Ge(111):H, one H on each top Ge atom, after substituting F for 4.8 H per nm², reaction H(surface) + 1/2 F2(g) → F(surface) + 1/2 H2(g), A = 1.25 nm² per surface cell
functional: rev-vdW-DF2//r2SCAN+rVV10
remark: r2SCAN+rVV10 missed its lab check on metals
avg. reaction energy, zero to current coverage: -3.06 eV

initially bare tetragonal SrTiO3(001), TiO2-ended, after adsorbing 9.9 HCl per nm², reaction HCl(g) → HCl(surface, split or whole), 1.21 nm² cell
functional: HSE06//r2SCAN+rVV10
remark: not checked against measurements; a rebuilt layer, which a real surface needn't reach
avg. reaction energy, zero to current coverage: -1.09 eV
mean differential reaction energy over the coverage step from 7.4 per nm² to this coverage: -0.36 eV

initially bare GaN(10-10), after replacing 3.0 N per nm² by 3 Br each, reaction N(surface) + 3/2 Br2(g) → 3 Br(surface) + 1/2 N2(g), A = 0.99 nm² per surface cell
functional: rev-vdW-DF2//r2SCAN+rVV10
remark: not checked against measurements; a rebuilt layer, which a real surface needn't reach
avg. reaction energy, zero to current coverage: -4.12 eV

I/Si(100), coverage 1.7 I nm⁻², adsorbed on the clean p(2×2) buckled-dimer reconstruction, reaction 1/2 I2(g) → I(surface), A = 1.18 nm² per surface cell
functional: rev-vdW-DF2//r2SCAN+rVV10
remark: r2SCAN+rVV10 missed its lab check on metals
avg. reaction energy, zero to current coverage: -1.86 eV